First-principles data

We ran DFT-PBEsol on tetragonal Ti₂Cu₃ (space group P4/nmm) ([100]–[001] shear strain: +2.25%) and found that its theoretical band gap is 0.0 eV.
We ran PBEsol+DMFT on monoclinic Co₄Ni₃Ru (space group P2/m) and found that its theoretical band gap is 0.0 eV.
When cubic MnCr₃Pt₁₂ (space group Im3̄m) is calculated with DFT-PBEsol, the theoretical band gap is 0.0 eV.
We ran DFT-HSE06 on tetragonal Ag₂ZnSnS₄ (space group P4̄2c) and found that its theoretical band gap is 1.5 eV.
When monoclinic In₇GaAs₄Bi₄ (space group Pm) (uniaxial strain ε = +0.5% along [010]) is calculated with DFT-r2SCAN, the theoretical band gap is 0.0 eV.
When SrTa2As2O11 (space group Cm) (on the lattice of SrTa2V2O11) is calculated with DFT-HSE06, the theoretical band gap is 4.2 eV.
We ran DFT-HSE06 on hexagonal Pd₂Si₃ (space group P6₃/mmc) and found that its theoretical band gap is 0.0 eV.
When tetragonal Cu₈Ga (space group I4/mmm) is calculated with SCAN+rVV10, the theoretical band gap is 0.0 eV.
We ran DFT-HSE06 on Pb2Mg2SSe3 (space group P4mm) (at 6 GPa) and found that its theoretical band gap is 1.3 eV.
When monoclinic Na₂PbHfSe₄ (space group P2/m) is calculated with SCAN+rVV10, the theoretical band gap is 0.6 eV.
We ran DFT (LDA) on tetragonal Pd₆AuPt (space group P4/mmm) and found that its theoretical band gap is 0.0 eV.
We ran DFT-PBEsol on orthorhombic EuZnIn (space group Imm2) and found that its theoretical band gap is 0.0 eV.
We ran ωB97X on monoclinic NaBiHf₂O₆ (space group C2/m) (in the NaBiTi₂O₆ lattice) and found that its theoretical band gap is 8.5 eV.
When trigonal Zr₂TiSn₂Se₁₀ (space group P3m1) (uniaxial strain ε = -1.6% along [11̄00]) is calculated with rev-vdW-DF2, the theoretical band gap is 0.0 eV.
We ran DFT (LDA) on In5GaAlN7 (space group R3m) (-1.5% uniaxial strain along [0001]) and found that its theoretical band gap is 0.6 eV.
We ran RS-DDH on ZrMo2O8 (space group C2/m) (+1.6% uniaxial strain along [001], other dimensions held) and found that its theoretical band gap is 4.9 eV.
When tetragonal K₂ZrPoO₆ (space group P4/mmm) (P4/mmm ordering, 67% unlike pairs) is calculated with MGGAC, the theoretical band gap is 0.4 eV.
We ran vdW-DF2 on orthorhombic Hg₂Cd₃S₃Se₂ (space group Imm2) (remark: doubtful: the gap is so narrow that the bands may be crossed or inverted) and found that its theoretical band gap is 0.1 eV.
In experiments on unstrained As2Te3 (monoclinic, C2/m), the band gap is 1.0 eV (0 K). We ran r²SCAN+D3(BJ) on beta-As₂Te₃ (+1.5% (0001) biaxial strain) and found that its theoretical band gap is 0.2 eV.
We ran MN15 on SbAs3Se6 (space group P21/m) (+0.8% uniaxial strain along [100]) and found that its theoretical band gap is 2.3 eV.
We ran DFT-PBEsol on orthorhombic Ta₂Pt₃ (space group Immm) and found that its theoretical band gap is 0.0 eV.
When hexagonal Cd₃PtGa₃Ge₂ (space group P6̄2m) is calculated with DFT-PBEsol, the theoretical band gap is 0.0 eV.
When triclinic HfZrPdS₆ (space group P1) ((010) biaxial strain, ε∥ = +2%, ε⊥ = 0) is calculated with r²SCAN+D3(BJ), the theoretical band gap is 1.0 eV.
We ran HSE06+D3(BJ) on rhombohedral HfZrMoSe₆ (space group R3) and found that its theoretical band gap is 0.0 eV.
We ran DFT-HSE06 on rhombohedral Pb₂Hg₂S₃Te (space group R3m) and found that its theoretical band gap is 0.9 eV.
We ran DFT-HSE06 on tetragonal CsRbK₂Ca₄As₄ (space group I4mm) and found that its theoretical band gap is 1.9 eV.
When orthorhombic KAg₂PSe₄ (space group I222) (in the KAu₂PSe₄ lattice) is calculated with DFT-HSE06, the theoretical band gap is 2.1 eV.
We ran HSE06+D3 on monoclinic Ga₂ClBr₅ (space group Pm) and found that its theoretical band gap is 4.7 eV.
We ran HSE12s on Cd2Zn2SSe3 (space group R3m) and found that its theoretical band gap is 1.7 eV.
We ran OFR2 on Sc2PtPdGa2 (space group P-6m2) and found that its theoretical band gap is 0.0 eV.
We ran DFT-HSE06 on InBN2 (space group P3m1) and found that its theoretical band gap is 1.9 eV.
We ran GW (G0W0 from PBEsol) on tetragonal K₂MgCl₂I₂ (space group I4/mmm) (under 2 GPa pressure) and found that its theoretical band gap is 6.1 eV.